Formula  Symmetry  Case  Theory  Remark  Result
Al1 In5  Fmmm  Ge dopant on an Al site (GeAl), on 1 of 4 sublattice sites  r²SCAN+SOC  doubtful: it includes the strain energy of another functional's geometry  substitution energy E_sub 0.22 eV
Ge1 Si1 Sn2  Cm  -  DFT-LDA  doubtful: the average over energy may be far from the value at the Fermi level itself, and can even change the other way  DOS within ~0.4 eV of EF 0.065 states/eV per atom
In1 N1 Zr3  Cmcm  neutral Zr vacancy (VZr) (15-fold site), 30-atom simulation cell  DFT (PBEsol)  -  DOS within ~0.4 eV of EF 0.661 states/eV per atom
Co1 Mg2 Zn3  R-3m  -  PBEsol+SOC  -  DOS within ~0.4 eV of EF 0.466 states/eV per atom
Ge5 Si1  P-62m  -  SevenNet-l3i5 (machine-learned potential)  -  formation enthalpy 0.01 eV atom⁻¹
Mn2PtAg  F222  -  optB86b-vdW  -  net magnetization 2.04 μ_B/atom
anti-Th3P4-type Gd4Sb3  -  Sr dopant on a Gd site (SrGd), on 1 of 16 sublattice sites  hybrid DFT (HSE06)  -  DOS within ~0.4 eV of EF 0.291 states/eV per atom; electron spin polarization in an energy window around EF 81.25 %; M_tot per cell 116 Bohr magnetons; max. atomic spin moment ms 7.470 Bohr magnetons
Nb8Mo6IrRu  Fmmm  -  MS1  doubtful: it includes the strain energy of another functional's geometry  ΔE_mix vs. Pmmm Nb4Mo3Ru and Pmmm Nb4Mo3Ir -1.748 meV/atom
Al1 Co3 Nb2  P63/mmc  -  hybrid DFT (HSE06)  doubtful: it includes the strain energy of another functional's geometry  formation enthalpy 0.08 eV atom⁻¹
Al1 I4 Na1  I-4  (100) surface, 10.7 Å slab  HISS+SOC  -  E_vac − E_CBM 2.23 eV
Ba3 O9 Sc1 Ti2  P-3m1  neutral O vacancy (VO) (next to 1 Sc and 1 Ti), 30-atom simulation cell  DFT (r2SCAN)  doubtful  M_tot per cell 0.000 Bohr magnetons
F6 Rh1 Sr1  R-3m  (11-20) surface, 10.8 Å slab  DFT (PBEsol)  -  surface energy 0.16 J m-2
Cr1 N2 Ti1  P-3m1  Mn dopant on a Cr site (MnCr) (site 1 of 2), on 1 of 12 sublattice sites  DFT (PBEsol)  not the ground state  DOS within ~0.4 eV of EF 0.611 states/eV per atom; electron spin polarization in an energy window around EF 32.08 %; M_tot per cell 26.19 Bohr magnetons; max. atomic spin moment ms 2.333 Bohr magnetons
Al2 B1 P3  Imm2  (100) surface, 5.4 Å slab  r²SCAN+D3(BJ)  -  computed electronic band gap 0.51 eV
Cd1 O3 V1  Pnma  (100) surface, 7.1 Å slab  DFT (r2SCAN)  -  surface energy 0.77 J m-2
Al4 Mn1 Pt3 Y2  C222  -  r²SCAN+rVV10  -  DOS within ~0.4 eV of EF 0.582 states/eV per atom; electron spin polarization in an energy window around EF -2.26 %; max. atomic spin moment ms 3.757 Bohr magnetons